DFT results

## pristine Co(0001), reaction HfCp2Cl2 → C10H9Cl2Hf* + H* (by C-H scission; HfCp2Cl2 = dichlorobis(cyclopentadienyl)hafnium), 0.84 nm² supercell, gas pressure 10 Pa
transition-state theory on rev-vdW-DF2//r²SCAN+rVV10 results
remark: this method missed its lab check on sticking probabilities; assumes that the H is carried off; crowded by its periodic images; the adsorbed molecule has a nearly broken bond; with estimated vibrations
log10 of net reaction events per site per second at 150 °C, disregarding competing reactions: 1.9
log10 of net reaction events per site per second at 250 °C, disregarding competing reactions: 3.6
log10 of net reaction events per site per second at 350 °C, disregarding competing reactions: 4.0
log10 of net reaction events per site per second at 450 °C, disregarding competing reactions: 3.8

## TiN(100) (clean surface), Mo(CO)6 adsorbed on a full inhibitor layer of acetic acid (bound by AcOH → C2H3O2* + ½ H2; 5.6 per nm²), less one molecule per cell,, supercell area of 1.78 nm²
transition-state theory on rev-vdW-DF2//r²SCAN+rVV10 results
remark: not checked against measurements; with estimated vibrations
log10(k_des/s⁻¹) for molecular desorption at 150 °C: 11.8

## a-HfO2 slab with 6.7 surface OH per nm², reaction O-[C4H12NSi]* + Hf(NO3)4 → O-Hf(NO3)3* + [C4H12NSi]NO3 at a full inhibitor layer of bis(dimethylamino)dimethylsilane (bound by SiMe2(NMe2)2 + H* → SiC4H12N* + C2H7N; 1.7 per nm²), 1.19 nm² supercell, gas pressure 10 Pa
transition-state theory on rev-vdW-DF2//r²SCAN+rVV10 results
remark: not checked against measurements; an unconfirmed saddle; one patch of a glass that a learned potential made; with estimated vibrations
log10 of the first-order rate constant for reaction of the adsorbed species, in s⁻¹, at 250 °C: -8.2

## Si(100)-2×1 fully covered by H–Si–Si–OH dimers with the same orientation along the row, reaction O-H* + HfCl4 → O-HfCl3* + HCl at a full inhibitor layer of (dimethylamino)trimethylsilane (bound by SiMe3(NMe2) + H* → SiC3H9* + C2H7N; 3.4 per nm²), less one molecule per cell,, 1.18 nm² supercell, gas pressure 10 Pa
transition-state theory on ωB97M-V//r²SCAN+rVV10 results
remark: not checked against measurements; from a constrained structure, not a true saddle; with estimated vibrations
log10 of net reaction events per site per second at 150 °C, disregarding competing reactions: -0.7
log10 of net reaction events per site per second at 250 °C, disregarding competing reactions: -0.4
log10 of net reaction events per site per second at 350 °C, disregarding competing reactions: -0.5

## amorphous SiO2 with 4.1 F per nm², reaction F* + MoOCl4 → Cl* + MoOFCl3, 1.45 nm² cell
r²SCAN+rVV10 results
remark: one patch of a glass that a learned potential made; the slab has a lower form
d_TS(Mo–F) of the bond formed in the reaction: 2.00 angstrom
d_TS(Cl–Si) of the bond formed in the reaction: 2.12 angstrom
d_TS(F–Si) of the bond cleaved in the reaction: 2.16 angstrom
d_TS(Mo–Cl) of the bond cleaved in the reaction: 2.76 angstrom
lower bound on ν_imag of the transition state: 88 cm^-1
ΔZPE‡ relative to the separated reactants: 0.00 eV

## (0001) facet of hexagonal La2O3 bearing 10.0 hydroxyl (OH) groups per square nanometer, tricarbonyl(trimethylenemethane)ruthenium adsorbed on a full inhibitor layer of aniline (bound by aniline + OH* → C6H6N* + H2O; 3.3 per nm²), 1.20 nm² supercell, gas pressure 10 Pa
transition-state theory on optB88-vdW//r²SCAN+rVV10 results
remark: not checked against measurements; the slab has a lower form; the surface has many forms, and lower ones may exist; with estimated vibrations
lg θ_eq for molecular adsorption at 250 °C, with no reactions considered: -5.6

## pristine Mo(110), dicarbonyl(methylcyclopentadienyl)(nitrosyl)molybdenum adsorbed on a full inhibitor layer of aniline (bound by aniline → C6H6N* + ½ H2; 2.6 per nm²), supercell area of 1.54 nm²
transition-state theory on optB88-vdW//r²SCAN+rVV10 results
remark: not checked against measurements; with estimated vibrations
Arrhenius E_des for intact molecular desorption at 250 °C: 0.73 eV
log10(k_des/s⁻¹) for molecular desorption at 150 °C: 9.1
log10(k_des/s⁻¹) for molecular desorption at 250 °C: 10.8
log10(k_des/s⁻¹) for molecular desorption at 350 °C: 11.9

## (0001)-oriented β-Si3N4 surface functionalized with chlorine at 6.0 atoms/nm² and NH at 6.0 groups/nm², reaction Cl* + Hf(NEtMe)4 → NEtMe* + HfCl(NEtMe)3 (Hf(NEtMe)4 = tetrakis(ethylmethylamido)hafnium), supercell area of 1.50 nm²
optB88-vdW//r²SCAN+rVV10 results
remark: r2SCAN+rVV10 missed its lab check on barriers
energy barrier with respect to the adsorbed state: 2.40 eV
apparent barrier (transition state vs. separated reactants): 1.50 eV

## pristine Cu(111), reaction AlH3(NMe3) → AlH2(NMe3)* + H* (AlH3(NMe3) = trihydrido(trimethylamine)aluminium) at a full inhibitor layer of aniline (bound by aniline → C6H6N* + ½ H2; 5.4 per nm²), 1.48 nm² supercell, gas pressure 10 Pa
transition-state theory on optB88-vdW//r²SCAN+rVV10 results
remark: not checked against measurements; a lower path may exist; from a constrained structure, not a true saddle; the final products' energy is unknown; with estimated vibrations
log10 of net reaction events per site per second at 150 °C, disregarding competing reactions: -40.5
log10 of net reaction events per site per second at 250 °C, disregarding competing reactions: -32.8
log10 of net reaction events per site per second at 350 °C, disregarding competing reactions: -27.5

## amorphous MoO3 with an OH density of 4.1 nm⁻², as a model of native Mo oxide, reaction Ru(EtCp)2 → C14H17Ru* + H* (by C-H scission; Ru(EtCp)2 = bis(ethylcyclopentadienyl)ruthenium) at a full inhibitor layer of butanethiol (bound by BuSH + OH* → C4H9S* + H2O; 4.1 per nm²), 1.46 nm² supercell, gas pressure 10 Pa
transition-state theory on rev-vdW-DF2//r²SCAN+rVV10 results
remark: not checked against measurements; a higher saddle may lie on the way; a surface atom is drawn up, over an unknown barrier; from a constrained structure, not a true saddle; its electronic state is in doubt; one patch of a glass that a learned potential made; the product can fall back, so it assumes a further step that takes 1 s; with estimated vibrations
log10 of net reaction events per site per second at 150 °C, disregarding competing reactions: -25.5
log10 of net reaction events per site per second at 250 °C, disregarding competing reactions: -23.3
log10 of net reaction events per site per second at 350 °C, disregarding competing reactions: -21.7

## ruthenium (0001) with 100% of its fcc hollows filled by adsorbed H, reaction RuCp2 → C10H9Ru* + H* (by C-H scission; RuCp2 = bis(cyclopentadienyl)ruthenium), 1.01 nm² supercell, gas pressure 10 Pa
transition-state theory on rev-vdW-DF2//r²SCAN+rVV10 results
remark: this method missed its lab check on sticking probabilities; another reaction may be faster
Arrhenius activation energy for reaction from the adsorbed state (250 °C): 1.31 eV
log10 of the first-order rate constant for reaction of the adsorbed species, in s⁻¹, at 250 °C: -0.3
lg(k_rev/s⁻¹), T = 250 °C: 11.6
log10 of the reactive sticking probability at 250 °C: -12.3

## a-Al2O3 (7.2 OH/nm²) bearing O-MoOF3* from O-H* + MoOF4 → O-MoOF3* + HF, reaction MoOF3* + H2 → MoHOF2* + HF, 1.11 nm² supercell, gas pressure 10 Pa
transition-state theory on optB88-vdW//r²SCAN+rVV10 results
remark: not checked against measurements; a lower path may exist; one patch of a glass that a learned potential made; the slab has a lower form
Arrhenius activation energy for reaction from the adsorbed state (250 °C): 1.37 eV
log10 of the first-order rate constant for reaction of the adsorbed species, in s⁻¹, at 250 °C: -2.5
lg(k_rev/s⁻¹), T = 250 °C: 10.9
log10 of the reactive sticking probability at 250 °C: -15.6

## native cobalt oxide, modelled as wurtzite CoO(0001) with 5.7 bridging OH/nm², reaction MoO2Cl2 → MoO2Cl2* (between the inhibitors) at a full inhibitor layer of 3-hexyne (bound by hexyne + H* → C6H11*; 2.8 per nm²), less one molecule per cell,, supercell area of 1.40 nm²
optB88-vdW//r²SCAN+rVV10 results
remark: not checked against measurements; a surface atom is drawn up, over an unknown barrier; the reference layer relaxed to a lower form; this method nearly closes the oxide's gap
adsorbed-product state energy with respect to the isolated reactants: -2.08 eV

## pristine W(110), reaction [C6H5O3P]H* + Hf(NMe2)4 → [C6H5O3P]Hf(NMe2)3* + HNMe2 (Hf(NMe2)4 = tetrakis(dimethylamido)hafnium) at a full inhibitor layer of phenylphosphonic acid (bound by PhPO3H2 → PC6H6O3* + ½ H2; 2.0 per nm²), 1.48 nm² supercell, gas pressure 10 Pa
transition-state theory on optB88-vdW//r²SCAN+rVV10 results
remark: not checked against measurements; an upper limit; other bonds change too; with estimated vibrations
log10 of net reaction events per site per second at 150 °C, disregarding competing reactions: 4.1
log10 of net reaction events per site per second at 250 °C, disregarding competing reactions: 4.1
log10 of net reaction events per site per second at 350 °C, disregarding competing reactions: 4.0

## Cl-covered Si0.5Ge0.5(100)-(2×1) in which both atoms of every dimer carry one Cl each, reaction Cl* + PH2(tBu) → H* + PH(tBu)Cl (PH2(tBu) = (tert-butyl)phosphine), supercell area of 1.22 nm²
HSE06-D3(BJ)//r²SCAN+rVV10 results
remark: r2SCAN+rVV10 missed its lab check on barriers; a lower path may exist; a lower, reacted state exists; one random arrangement of the alloy
energy barrier with respect to the adsorbed state: 2.32 eV

## distorted cubic TaN(100), bare, tetrakis(dimethylamido)hafnium adsorbed on a full inhibitor layer of (dimethylamino)trimethylsilane (bound by SiMe3(NMe2) → SiC5H14N* + ½ H2; 1.9 per nm²), less one molecule per cell,, 1.54 nm² supercell, gas pressure 10 Pa
transition-state theory on rev-vdW-DF2//r²SCAN+rVV10 results
remark: not checked against measurements; its electronic state is in doubt; the ideal slab's distortion is peculiar to this cell; with estimated vibrations
lg θ_eq for molecular adsorption at 250 °C, with no reactions considered: -11.4